DFT results

## Cl6 Na1 Rb2 Rh1(10-10) (space group P-3m1), 18.0 Å thin film
DFT (r2SCAN) results
EA: 3.50 eV

## 3R-ScCuO<sub>2</sub>(11-20), 9.6 Å thin film
DFT (LDA) results
EA: 2.33 eV

## beta-BiFeO<sub>3</sub>(100) (space group Pnma), 8.3 Å thin film
hybrid DFT (HSE06) results
remark: not the ground state
EA: 3.97 eV

## Be1 P2(001) (space group P4<sub>1</sub>2<sub>1</sub>2), 17.0 Å thin film
HSEsol results
EA: 3.91 eV

## Ga4 In1 P5(11-20) (space group R3m), 7.8 Å thin film
DFT (r2SCAN) results
EA: 4.07 eV

## As3 B1 Ga3 N1(010) (space group Cm), 3.7 Å thin film
hybrid DFT (HSE06) results
EA: 3.25 eV

## Al2 Ga3 P1 Sb4(11-20) (space group R3m), 4.2 Å thin film
DFT (r2SCAN) results
EA: 3.73 eV

## Al1 Ga3 P1 Sb3, (11-20) slab, slab thickness of about 8 Å, indexed in the ordered cell, Sb atoms nearest the surface replaced with Bi
DFT (PBEsol) results
EA: 3.75 eV

## Bi2 Ge2 O7(110) (space group C2/m), 17.0 Å thin film
DFT (LDA) results
EA: 4.30 eV

## As1 K2 Pb2 Sb1(11-20) (space group P3m1), 4.4 Å thin film
DFT (PBEsol) results
EA: 1.98 eV

## K1 S2 Sc1(11-20) (space group R-3m), 7.6 Å thin film
DFT (LDA) results
EA: 2.77 eV

## Ag2CdI4 (space group I-42m), (101) surface, 5.7 Å film
DFT (r2SCAN) results
EA: 3.29 eV